| crystal | space group | case | functional | result |
|---|---|---|---|---|
| Ag₆NiF₈ | R3̄ | neutral Heᵢ center, 30 atoms/cell | PBEsol+DMFT | largest long-lived d-shell local moment in the paramagnetic state 1.920 Bohr magnetons; largest instantaneous d-shell magnetic moment 1.941 Bohr magnetons |
| NbMoCo₄ | P6̄m2 | - | PBEsol+DMFT | largest long-lived d-shell local moment in the paramagnetic state 0.331 Bohr magnetons; largest instantaneous d-shell magnetic moment 1.795 Bohr magnetons |
| PdCuF₆ | R3̄ | Cd_{Cu} center, 1/4 substitution | PBEsol+DMFT | largest long-lived d-shell local moment in the paramagnetic state 0.944 Bohr magnetons; largest instantaneous d-shell magnetic moment 0.993 Bohr magnetons |
| Rh₂Co₁₂NiPt | I4/mmm | - | PBEsol+DMFT | largest long-lived d-shell local moment in the paramagnetic state 0.795 Bohr magnetons; largest instantaneous d-shell magnetic moment 1.655 Bohr magnetons; mass enhancement m*/m 2.161 |
| Ti₂GaC MAX phase | - | - | PBEsol+DMFT | largest long-lived d-shell local moment in the paramagnetic state 0.047 Bohr magnetons; largest instantaneous d-shell magnetic moment 1.549 Bohr magnetons |
| Cu4MnTe4 | I-42m | - | PBEsol+DMFT | largest long-lived d-shell local moment in the paramagnetic state 3.670 Bohr magnetons; largest instantaneous d-shell magnetic moment 3.804 Bohr magnetons |
| TiPdSi(010) | Pnma | slab thickness = 7.5 Å | PBEsol+DMFT | largest long-lived d-shell local moment in the paramagnetic state 0.231 Bohr magnetons; largest instantaneous d-shell magnetic moment 1.659 Bohr magnetons; mass enhancement m*/m 1.179 |
| Mo3WCo2Ni8Cu2 | I4/mmm | - | PBEsol+DMFT | largest long-lived d-shell local moment in the paramagnetic state 0.924 Bohr magnetons; largest instantaneous d-shell magnetic moment 1.990 Bohr magnetons; mass enhancement m*/m 1.430 |